DFT results

PET-OMat-S (machine-learned potential) predicts that Fe4Co8SiGe3 (Pm-3m, cubic) has an isotropic aggregate VS of 2.778 km/s and a Debye temperature from elastic wave velocities of 409.8 K.

HSE gives a (10-10) surface slab of La3RuIn (≈13-Å-thick layer, indices in the ordered crystal's lattice basis) an electronic density of states near the Fermi level (within about 0.2 eV) of 0.520 states/eV per atom.